First-principles data

| crystal | space group | case | method | formation energy [eV] |
|---|---|---|---|---|
| Sc6NiGa2 | P-62m, no. 189 | Ga_Sc× (13-fold site), 27-atom cell, μ_i = μ_i(pure element) | PBEsol | 0.02 |